Formula & System & Method & Remark & Shift of the vacuum level by the adsorbate (relative to the adsorbate-free surface) [eV] \\
\hline
(101)-oriented α-cristobalite SiO2 with a single-silanol surface concentration of 4.9 × 10¹⁴ cm⁻² & adsorbed product of the step O-Si(SiCl3)Cl2* + H → O-Si(SiCl3)Cl* + HCl (earlier: Si2Cl6 binds at O-H and loses Cl as HCl; SiCl3 = trichlorosilyl), adsorbed at an areal density of 0.61/nm² & r²SCAN on r²SCAN+rVV10 geometries & the product may have lower forms & -0.05 \\
hydrogen-terminated silicon (110) with one hydrogen atom on each outermost silicon atom & reacted CF2 (turned into CHF2 (with H from the slab, on Si)), adsorbed at an areal density of 0.80/nm² & r²SCAN on r²SCAN+rVV10 geometries & other products may be lower & 0.34 \\